Simulation summary

RPBE on rescaled r2SCAN geometries gives a neutral vacant Co site in CoTi (Pm-3m, #221) (μ_Co taken from the elemental phase) (remark: not checked against measurements; run without spin, though r2SCAN and PBEsol would make the crystal ferromagnetic) an E_form of 1.04 eV.